Compound & Symmetry & System & Method & Remark & Work function φ [eV] \\
\hline
(11-20)-oriented ZrAgAl surface & P-6m2, #187 & 6.7 Å thick & r2SCAN+rVV10+SOC & - & 4.3 \\
(110)-oriented TiTaW2 surface & F-43m, #216 & 4.5 Å thick & r2SCAN & - & 4.5 \\
CrB-type HfAl & Cmcm & (110) surface, 6.2 Å film & r2SCAN & - & 3.4 \\
(11-20)-oriented Mo2CrRuN4 surface & P3m1, #156 & 5.6 Å thick & PBEsol & - & 4.5 \\
(100)-oriented Ti2Pt2In surface & P4/mbm, #127 & 7.4 Å thick & vdW-DF-C09 & - & 4.0 \\
Ca2Pd3Sb2 & C2/m & (100) surface, 9.9 Å film & HISS & - & 3.7 \\
(010)-oriented Pd5Au2Zn2 surface & C2/m, #12 & 7.9 Å thick & r2SCAN & - & 4.9 \\
(10-10)-oriented ScMoO2 surface & R-3m, #166 & 3.5 Å thick & LDA & - & 4.3 \\
(10-10)-oriented Hf6CuTe2 surface & P-62m, #189 & 19.5 Å thick & vdW-DF3-opt1 & - & 3.9 \\
(110)-oriented MgSc2Fe surface & P4/mmm, #123 & 6.6 Å thick & r2SCAN+rVV10 & - & 3.8 \\
(100)-oriented Zr4N3 surface & I4/mmm, #139 & 4.5 Å thick & LDA & doubtful & 2.5 \\
(10-10)-oriented Au5Cu surface & P-62m, #189 & 12.7 Å thick & r2SCAN+SOC & doubtful & 5.0 \\
(100)-oriented Sn2HgBi2 surface & P4/mbm, #127 & 12.9 Å thick & optB86b-vdW & doubtful & 4.2 \\
In2Te & - & (100) film, about 9 Å thick & HSEsol & doubtful & 4.2 \\
(101)-oriented Ba2La4As3N2 surface & I4/mmm, #139 & 4.8 Å thick & HISS & - & 2.2 \\
CoCr2Se4 & C2/m & (001) surface, 16.3 Å film & HISS & doubtful: this k-mesh is coarse for a metal & 5.3 \\